We ran HISS on a C dangling bond (backed by three Si) with added SH near the interface of SiO2 on the polar faces of 4H-SiC (0.9 Å into the 4H-SiC from interface 2, the C face, (000-1), of 4H-SiC against SiO2) (remark: one site in one model; shallow levels aren't counted; a lower structure may be missing) and found that its trap charge state in equilibrium with EF at Ev of 4H-SiC is 1 e and its stable charge state at the CBM of 4H-SiC is 0.00 e.